Calculated properties

| Crystal | Space group | Case | Theory | Remark | Result |
|---|---|---|---|---|---|
| Mg2BN2Br(001) surface | C2/c | 12.2 Å thin film | LAK | - | calculated energy band gap 3.7 eV |
| CuI | - | neutral I-on-Cu antisite in a sheet, 36-atom cell, I-rich | r2SCAN+D3(BJ)-ATM | doubtful: a label or description may not fit the structure that was computed | ΔE_f -0.3 eV |
| Ba4InO (barium indium oxide) | I41/a | (001) surface plane, 13.5 Å thin film | r2SCAN+rVV10 | - | electron work function 2.1 eV |
| TaS2 | P42/mnm | - | DFT-r2SCAN | - | average DOS within approximately ±0.4 eV of the Fermi level 0.473 states/eV per atom |